* a free-standing (001) film of 6 cation layers cut from non-polar orthorhombic (Pbcn) HfO2, indexed on a 4.9 × 5.7 × 5.2 Å cell, with 1 H2O taken up on each face per 28 Å² cell: r²SCAN+rVV10 (remark: not checked against measurements) mean cation Bader charge in cation layer 1 (counted from the surface, mean of both faces) 2.64 e, mean cation Bader charge in cation layer 2 (counted from the surface, mean of both faces) 2.66 e, mean cation Bader charge in cation layer 3 (counted from the surface, mean of both faces) 2.67 e
* freestanding (101)-oriented tetragonal Hf₀.₅Zr₀.₅O₂ (P42/nmc) thin film with a thickness of 5 cation layers, Miller indices referred to a 3.6 × 3.6 × 5.2 Å cell, alternating Hf and Zr planes, 1 HCl adsorbed per 45 Å² cell on each surface: r²SCAN+rVV10 (remark: not checked against measurements) mean cation Bader charge in cation layer 1 (counted from the surface, mean of both faces) 2.66 e, mean cation Bader charge in cation layer 2 (counted from the surface, mean of both faces) 2.68 e, mean cation Bader charge in cation layer 3 (counted from the surface, mean of both faces) 2.68 e
* freestanding (001)-oriented tetragonal ZrO₂ (P42/nmc) thin film with a thickness of 6 cation layers, indexing cell: 3.6 × 3.6 × 5.2 Å, in-plane lattice: relaxed, reference area: as cut, surfaces: bare: r²SCAN+rVV10 (remark: not checked against measurements; the film left that phase as it relaxed, and what it became depends on the search) mean cation Bader charge in cation layer 1 (counted from the surface, mean of both faces) 2.62 e, mean cation Bader charge in cation layer 2 (counted from the surface, mean of both faces) 2.66 e, mean cation Bader charge in cation layer 3 (counted from the surface, mean of both faces) 2.67 e